Calculated properties

Q: What does HSE06 hybrid DFT give for Mg3B2N4 (P2/c)?
A: The formation energy is -0.9 eV/atom.

Task: estimate the r2SCAN meta-GGA result for PaPdGa4Sb (P4/mmm).
Answer: volume 20 Å³/atom

Q: What does r2SCAN meta-GGA give for the (20-1) surface of KBa15NpW7O40 (Cm)?
A: The surface energy is 0.6 J/m2.

Task: estimate the r2SCAN meta-GGA result for chalcopyrite CuAlS2.
Answer: electrons' distance to the next band at their edge 0.03 eV, holes' least distance to the next band, among the states near their edge 0.09 eV, hole mass in the lightest direction 1.14 mₑ, hole mass in the heaviest direction 1.85 mₑ, distance from the holes' edge to the other spin's 0.00 eV and holes' distance to the next band at their edge 0.17 eV
As measured, CuAlS2 (I-42d) has a hole mass of 1.1 m_e (single crystal, heavy holes, topmost valence band V1, from exciton translation mass 1.0-1.3, exciton reflectivity analysis).